Crystal & Symmetry & Case & Functional & Remark & ²⁷Al Fermi contact coupling A_iso [MHz] & ²⁷Al anisotropic hyperfine constant b (A∥ = a + 2b) [MHz] \\
\hline
wurtzite AlN & P63mc & Ge on N's site, charge +1, spin 1, about Cs symmetry, nucleus: Al with 4 N at 1.86 to 2.28 Å and 1 Ge at 2.42 Å, 2.42 Å from the atom with the most spin & r2SCAN on HSE06 geometries & the isotropic part lacks core polarization & -4.41 & 6.46 \\
theta-Al2O3 & - & F at the O position (F_O), charge 0, spin 1/2, on the O site with 3 Al at a mean 1.79 Å, about Cs symmetry, nucleus: Al with 6 O at 1.84 to 2.01 Å, 3.23 Å from the atom with the most spin, mean of 2 alike & HSE06 hybrid DFT & this charge is never the stable one; the isotropic part lacks core polarization & 28.8 & 1.40 \\